Simulation summary

## (10-11) grain boundary in Ru with interstitial S at site 2
PET-MAD (a learned potential) results
segregation energy per defect: -0.511 eV
boundary energy: -0.223 J/m²
excess volume: 1.11 Å

## S migration along the Si⁰-Si¹⁺-PH path with PH replacing O at the Si(111)/SiO2 interface (model E, entry 20, Si-Si bond length 2.30 Å, Si-O-Si bond angle 127°)
PET-MAD (a learned potential) results
energy change in the hop: -0.129 eV
migration barrier: 1.35 eV

## a Σ5 twist (100) grain boundary in Mo
LDA (CP2K, on a learned potential's structure) results
specific resistance: 1.202 fΩ m²

## S_Si defect coordinated to 1 Ti and 4 Si at site 2 in plane 2 of Si/a-Ti0.50Si0.50 junction sample 26
a tunnelling model on HSE06 + SOC results
log10 of the contact resistivity in Ω cm²: -9.36

## B hopping along Si²⁺-N(for O)-Si⁴⁺ at a Si(001)/SiO2 interface, model A (across 21: Si-O-Si 148°) at +5.0% strain
HSE06 (VASP, on relaxed structures) results
energy change in the hop: 0.462 eV
migration barrier: 1.87 eV

## Al replacing Ge in layer 3 at an amorphous Ti0.33(Si,Ge)0.67 contact to Si0.5Ge0.5 (sample 4, site 4, nearest neighbours: 1 Ti, 1 Ge, 3 Si)
a tunnelling model on HSE06 (VASP, unrelaxed) results
log10 of the contact resistivity in Ω cm²: -9.17

## boron dopant occupying void site 1, next to 2 Ti and 1 Ge atoms, in the amorphous layer of a-Ti0.50(Si,Ge)0.50/Si0.5Ge0.5 contact sample 2
r2SCAN (VASP, relaxed) results
segregation energy from the bulk: 0.245 eV
shift of the electron barrier: 0.147 eV
volume added by the dopant: 7.97 Å³

## P for Si in plane 1 (site 1, with 2 Ti, 1 Ge and 3 Si as neighbours) at a contact of amorphous Ti0.50(Si,Ge)0.50 on Si0.5Ge0.5, sample 4
a tunnelling model on r2SCAN (VASP, relaxed) results
log10 of the contact resistivity in Ω cm²: -9.09

## In_Si at the a-Ti0.62Si0.38/Si contact (plane 3, site 1, 4 Si neighbours, sample 1)
r2SCAN (VASP, relaxed, spin orbit: False) results
segregation energy from the bulk: -0.464 eV
shift of the electron barrier: 0.281 eV
volume added by the dopant: 6.50 Å³

## As_Si at the a-Ti0.50Si0.50/Si contact (plane 4, site 1, 4 Si neighbours, wide sample 2)
a tunnelling model on r2SCAN (VASP, relaxed) results
log10 of the contact resistivity in Ω cm²: -9.44

## (20-21) grain boundary in Ru with O at interstitial sites 1 and 3
LDA (VASP, on a learned potential's structure) results
segregation energy per defect: -1.45 eV
boundary energy: -0.838 J/m²

## Sn for Si in the film (site 2, with 5 Ti and 2 Si as neighbours) at a contact of amorphous Ti0.50Si0.50 on Si, sample 4
HSE06 + SOC results
segregation energy from the bulk: -0.535 eV
shift of the electron barrier: -0.00634 eV